DFT results

* Ta3Pt electrode on a-SiO2: r2SCAN (remark: a learned potential made the glass) W_sep (unrelaxed) 1.559 J m-2
* LiTaO3(11−20) with a Pd(111) overlayer: r²SCAN+rVV10 with HSE06 band edges Ec − EF at the interface 1.91 eV
* AuInTe2 [Pbcn, no. 60]: r²SCAN+rVV10 main component Vzz of the EFG tensor at Au -48.5 ×10²¹ V/m², EFG asymmetry parameter η at the Au site 0.13, magnitude of e²qQ/h at the Au site 642 MHz, highest-frequency Au NQR line 322 MHz
* Ta(100)–ML SnSe interface: r²SCAN+rVV10 (remark: the sheet didn't stay whole) interlayer distance 1.507 Å